DFT results

r2SCAN gives an ordered alloy with P substituting for 1 of 16 Ru atoms in ruthenium metal (P6$_3$/mmc) (neutral Ru15P cell of symmetry Pm, in tension along [0001], other stresses relaxed) (remark: run without spin, though a magnetic state lies lower at the highest stress; the cell distorts with no load, and only one orientation of that was followed) a spacing of the Ru-Ru neighbours stretched most by the load at 0% strain in tension of 2.757 Å, a spacing of the Ru-Ru neighbours stretched most by the load at 1% strain in tension of 2.787 Å, a spacing of the Ru-Ru neighbours stretched most by the load at 2.5% strain in tension of 2.832 Å, a spacing of the Ru-Ru neighbours stretched most by the load at 5% strain in tension of 2.911 Å, a spacing of the Ru-Ru neighbours stretched most by the load at 7.5% strain in tension of 2.995 Å and a spacing of the Ru-Ru neighbours stretched most by the load at 8.8% strain in tension of 3.042 Å.